Simulation summary

formula & system & method & remark & mean Born effective charge of Gd [e] & mean Born effective charge of Zr [e] & mean Born effective charge of O [e] \\
\hline
Gd-doped tetragonal (P42/nmc) ZrO$_{2}$ with Gd on 12.5% of cation sites and compensating vacancies on 3.12% of O sites & lattice-matched to the polar phase's (001) plane under +2% biaxial strain, own minimum-energy orientation, cation disorder from a single Zr$_{28}$Gd$_{4}$O$_{62}$ SQS & r²SCAN+rVV10 & the tetragonal cell is distorted, and is tetragonal only on average & 3.99 & 5.26 & -2.63 \\